At the DFT (LDA) level, AgCu2S4Si (I-42m) shows a mean atomic volume of 17.7 A^3/atom.
At the r2SCAN+SOC level, CaZrGeO5 (C2/c) (+0.8% biaxial strain in the (001) plane) shows a mean atomic volume of 13.5 A^3/atom.
According to BLYP, Cd2MgS5Zn2 (Imm2) (+1% (001) biaxial strain) has a mean atomic volume of 24.7 A^3/atom.
At the PET-OMAD-S (machine-learned potential) level, BaCa2C3N6 (C2/m) shows a mean atomic volume of 15.9 A^3/atom.